Q: What does GGA-PBE give for Ge substituting for Al (Ge_Al) (site 5 of 6) in Al6As4PSb [Cm] (substituted fraction x = 1/12)?
A: The substitutional energy is 1.4 eV.

Task: estimate the r2SCAN+D3(BJ)-ATM result for a neutral Nb antisite on the Hf site (Nb_Hf) in NbZrHfN3 [Imm2] (cell size N_atoms = 30).
Answer: electronic DOS in a window of about ±0.4 eV centered on the Fermi energy 0.307 states/eV per atom

Q: What does GGA-PBEsol give for NbHfCN [P-6m2]?
A: The electronic DOS in a window of about ±0.4 eV centered on the Fermi energy is 0.176 states/eV per atom.

Q: What does GGA-PBEsol give for a (11-20) slab of ordered Hf0.5Zr0.5 [P-6m2] (t_film = 9.5 Å)?
A: The ⟨dNN⟩ is 3.002 Å, the slab thickness between the outermost nuclei is 7.686 Å and the shortest interatomic distance d_min is 2.966 Å.

Task: estimate the LDA result for the (010) surface of In2Al2PAs3 [Cm] (4.1 Å film).
Answer: ⟨dNN⟩ 2.396 Å, slab thickness between the outermost nuclei 2.796 Å and shortest interatomic distance d_min 2.283 Å

Q: What does EAM (force field) give for a (010) slab of ordered W0.25Mo0.75 [Immm] (t_film = 4.4 Å)?
A: The E_surf is 2.3 J/m2.

Task: estimate the GGA-PBE result for a (110) slab of CrMoB2 [I41md] (t_film = 4.3 Å) (remark: doubtful).
Answer: E_surf 2.8 J/m2

Task: estimate the LDA result for the (11-20) surface of GaAlN2 [P3m1] (7.9 Å film).
Answer: electron affinity 3.8 eV

Q: What does r²SCAN give for Al2NiFe [Fm-3m] (remark: doubtful)?
A: The average volume per atom is 12 Å^3/atom.

Task: estimate the GGA-PBE result for a (001) slab of CoRuSi2 [P21] (t_film = 13.7 Å).
Answer: electronic DOS in a window of about ±0.2 eV centered on the Fermi energy 0.508 states/eV per atom, spin polarization near the Fermi level -6.77 % and maximum local spin moment 0.587 μB

Task: estimate the PBE+D3(BJ) result for HfMoS4 [P-6m2].
Answer: electronic DOS in a window of about ±0.4 eV centered on the Fermi energy 0.154 states/eV per atom

Q: What does r²SCAN give for a (010) slab of GaNi2As [Pmn21] (t_film = 10.9 Å)?
A: The E_surf is 1.9 J/m2.

Task: estimate the HSE06@PBE result for PbSnO2 [P4mm].
Answer: theoretical electronic band gap 1.2 eV

Task: estimate the AM05 result for a slab cut parallel to the (100) plane of vanadium dioxide (approx. thickness 9 Å, S instead of the outermost O).
Answer: magnetic moment per atom 0.3 μ_B/atom

Task: estimate the MACE-MPA-0 (machine-learned potential) result for AuZr2Se4 [Fd-3m].
Answer: average volume per atom 25 Å^3/atom

Q: What does MACE-MPA-0 (machine-learned potential) give for a neutral Co antisite on the Al site (Co_Al) (8-fold site) in Al4NiCoRu2 [R-3m] (32-atom cell, chemical potentials of the pure elements)?
A: The E_f is 2.1 eV.

Q: What does PET-OMat-S (machine-learned potential) give for NaAgP4Bi2Se12 [P1]?
A: The average volume per atom is 28 Å^3/atom.

Task: estimate the r²SCAN result for a neutral Ga vacancy (V_Ga) in ordered In0.75Ga0.25P [R3m] (cell size N_atoms = 32) (remark: doubtful: the moment doesn't fit the electron count, so bands are partly filled on this k-mesh).
Answer: M_tot per cell 1.318 μB and maximum local spin moment 0.200 μB

Task: estimate the r²SCAN result for Ir2MoZrSi2 [Pmn21].
Answer: a-axis length 3.803 Å, cell length b 6.476 Å and unit cell dimension c 7.325 Å

Q: What does LDA give for the (001) surface of rock-salt VC [Fm-3m] (12.3 Å film)?
A: The electronic DOS in a window of about ±0.2 eV centered on the Fermi energy is 0.542 states/eV per atom.

Task: estimate the AM05 result for Mo3TiC2N2 [P3m1].
Answer: magnetic moment per atom 0.0 μ_B/atom

Q: What does LDA give for a neutral native Ge interstitial (Ge_i) in ordered Ge0.2Si0.8 [C2/m] (cell size N_atoms = 30)?
A: The theoretical electronic gap between occupied and empty levels is 0.000 eV.

Q: What does vdW-DF-cx give for ordered SrZr0.5Ti0.5O3 [I4/m]?
A: The theoretical electronic band gap is 2.6 eV.

Q: What does r²SCAN give for Sb substituting for Sn in Sn2GeSiO8 [Cmmm] (1 in 4) (remark: doubtful)?
A: The substitutional energy is 2.3 eV.

Task: estimate the GGA-PBEsol result for a (11-20) slab of ordered Sn0.5Ge0.5 [R-3m] (hydrogen-terminated film, 8.6 Å thick).
Answer: theoretical minimum direct band gap 0.489 eV

Q: What does GGA-PBE give for a neutral Zn vacancy (site 4 of 4) in HgZn4Te5 [Cm] (30-atom cell)?
A: The average outward relaxation of the first-neighbor shell around the defect is -0.116 Å and the maximum change in position of a host atom is 0.144 Å.

Task: estimate the SevenNet-l3i5+D3(BJ) (machine-learned potential) result for As substituting for Se (As_Se) in ordered In0.25Ga0.75Se0.25S0.75 [P3m1] (substituted fraction x = 1/4).
Answer: substitutional energy 1.4 eV

Task: estimate the GGA-PBEsol result for a (11-20) slab of NiAs-type iron monotelluride (t_film = 8.0 Å) (remark: doubtful).
Answer: magnetic moment per atom 1.0 μ_B/atom

Q: What does GGA-PBEsol give for a (100) slab of LiNaAsPN4 [I-4] (t_film = 12.4 Å)?
A: The ⟨dNN⟩ is 1.794 Å, the slab thickness between the outermost nuclei is 13.19 Å and the shortest interatomic distance d_min is 1.552 Å.

Q: What does AM05 give for a (11-20) slab of PtNi [P-6m2] (t_film = 5.4 Å)?
A: The magnetic moment per atom is 0.5 μ_B/atom.

Q: What does HSE03 give for a (010) slab of ordered GeS0.5Te0.5 [Cm] (t_film = 13.9 Å) (remark: doubtful: the k-points may have missed a band edge, or a crossing of bands)?
A: The theoretical electronic band gap is 0.9 eV.

Task: estimate the GGA-PBEsol result for a (100) slab of ordered Si0.5Ge0.5 [Pmma] (hydrogen-terminated film, 9.8 Å thick).
Answer: ionization energy 4.5 eV